First-principles data

crystal	system	theory	remark	monolayer formation energy per molecule from the uncoated substrate and the vapor (negative values favorable) [eV]	bare-surface work function Φ0 [eV]
(100) face of bare copper	ordered monolayer of the carboxylic acid C7H6O2 (R-COOH → RCOO* + ½ H2, R = phenyl), 4.51 molecules per nm², 2 per cell	r²SCAN+rVV10 on rev-vdW-DF2 geometries	not checked against measurements	-1.56	4.65